Calculated properties

amorphous InGaZnO4 of low density (5.53 g/cm³), O atom (bonded to 3 In and 1 Ga; 3.01 Å from the defect) at interstitial H (charge +1; as a hydroxyl; nearest metals Ga at 2.3 Å, In at 2.8 Å, In at 2.9 Å, In at 3.2 Å and In at 3.3 Å) by r2SCAN (remark: not checked against measurements; a learned potential made the glass; without the cell's charged background, about 0.2 eV higher per unit of positive charge; with the core hole its sign may differ) => initial-state oxygen 1s core-electron binding energy minus its mean value in the film without defects 0.24 eV, initial-state ΔBE(O 1s) vs. the same atom without the defect 0.24 eV